At the DFT (r2SCAN) level, AlMgO4Sc [R3m, rhombohedral] shows a density of 3.52 g/cc. According to DFT (r2SCAN), Al2Ru [I4/mmm, tetragonal] has a density of 6.26 g/cc, a signed distance to the hull of all other phases (positive above) of 20 meV per atom, an E_coh of 5.24 eV atom⁻¹ and a density of states at the Fermi level of 0.04 per eV per atom. Experiment gives Al2Ru (Fddd) a density of 6.206 g/cm³ (X-ray). According to DFT (r2SCAN), CoNi5 [R32] has a density of 9.26 g/cc, a signed distance to the hull of all other phases (positive above) of 36 meV per atom, an E_coh of 4.64 eV atom⁻¹ and a density of states at the Fermi level of 1.21 per eV per atom. According to DFT-PBE, Cr2B [Fddd] has a magnetic moment of 0.00 μ_B/atom. According to r2SCAN+D3, Ca(OH)Br·H2O [Pmm2, orthorhombic] has a density of 2.79 g/cc and a signed distance to the hull of all other phases (positive above) of 63 meV per atom. According to DFT (r2SCAN), Ca2CdP2 [Cmc21, orthorhombic] has a density of 3.56 g/cc, a signed distance to the hull of all other phases (positive above) of -49 meV per atom and an E_coh of 3.49 eV atom⁻¹. At the r2SCANh level, O7P2Re [R-3, rhombohedral] shows a V/N of 13.6 Å3/atom. According to DFT-PBE, AsZr [P63/mmc, hexagonal] has a density of 6.57 g/cc, a signed distance to the hull of all other phases (positive above) of 67 meV per atom, an E_coh of 5.68 eV atom⁻¹ and a density of states at the Fermi level of 0.61 per eV per atom. According to DFT (r2SCAN), inverse spinel Co2CuO4 [Imma, orthorhombic] (remark: the magnetic order is undecided) has a magnetic moment of 0.00 μ_B/atom. At the DFT (r2SCAN) level, F8IrPt [P2, monoclinic] shows a calculated minimum vertical gap between the valence and conduction bands of 0.60 eV. According to PBEsol+DMFT at 600 K with a fixed double counting, CuS4SnTi [Imma, orthorhombic] (double counting: fixed, kelvin: 600) has a magnetic-ion share of the DMFT DOS at the gap edge where that share is smaller (0 if gapless or if a wide band sets the gap) of 0.0 %. According to r2SCAN+rVV10, Cu2GeTe3 [Cc] has a magnetic moment of 0.00 μ_B/atom. According to DFT-PBEsol, LaRu2P2 [I4/mmm] has a magnetic moment of 0.00 μ_B/atom. At the DFT (r2SCAN) level, As2Mg2Zn [P3m1, trigonal] shows a magnetic moment of 0.00 μ_B/atom. At the DFT (r2SCAN) level, B4MnY [Pbam, orthorhombic] shows a V/N of 9.7 Å3/atom. According to DFT (r2SCAN), CaEuO2 [P4/mmm] has an E_form of -3.08 eV atom⁻¹.